First-principles data

| crystal | space group | functional | shortest distance from Cs to its first shell of neighbours [Å] | longest distance from Cs to its first shell of neighbours [Å] |
|---|---|---|---|---|
| Cs2Cd2SPo2 | C2/m | HSE | 3.442 | 3.442 |
| monoclinic CsRbOsO2F4 | Cm | r²SCAN | 3.048 | 3.357 |
| monoclinic Cs2SrPb2Se4 | C2/m | r²SCAN | 3.603 | 4.511 |